Q: What does r2SCAN give for the (010) surface of Sr2TaN3 (C2/c)?
A: The surface formation energy is 0.76 J m-2.

Q: What does r2SCAN give for Rb2GeBr4 (P21/m)?
A: The formation energy from the elements is -1.40 eV per atom.

Q: What does the study of a defect in HSE06 (with r²SCAN+rVV10's lattice and size correction) give for Sn at the B position in ScBS3 (R-3)?
A: The Sn donor level below the conduction band minimum (HSE06) is 0.79 eV, the acceptor transition level of the defect above the valence band maximum (HSE06) is 1.86 eV and the ionisation energy of the defect's deepest level with respect to the nearer band edge (HSE06) is 0.79 eV.

Task: estimate the r2SCAN result for Sr2Y2Cu5Al (R3m).
Answer: average surface energy of the equilibrium crystal shape 0.62 J m-2, percentage of total facet area from the dominant form in the equilibrium morphology 58 %, flatness of the equilibrium crystal shape 2.82, particle elongation (Gibbs–Wulff construction) 1, degree of sphericity of the equilibrium crystal habit 0.77 and E_form (5 nm NP) -0.081 eV per atom

Q: What does r2SCAN give for RbSbF6 (R-3)?
A: The bulk modulus B_0 is 18 GPa.

Task: estimate the r2SCAN result for W4O11 (P2/m).
Answer: G 67 GPa and modulus of elasticity 173 GPa

Q: What does r2SCAN give for CsAgZrSe2S (Cmcm)?
A: The formation energy from the elements is -1.29 eV per atom.

Task: estimate the r²SCANh result for CaIr2P2 (P3221).
Answer: formation energy from the elements -1.09 eV per atom